Calculated properties

Within r²SCAN, Cu$_2$GaMg$_3$Y$_3$ (space group P31m) is found to have an a-axis lattice constant of 7.510 angstrom and a c of 4.032 angstrom. Within HSE06, CdCu$_2$GeS$_2$Te$_2$ (space group Fmm2) is found to have a theoretical width of the largest electronic gap close to E$_F$ of 0.768 eV and a theoretical energy gap between occupied and unoccupied states of 0.768 eV.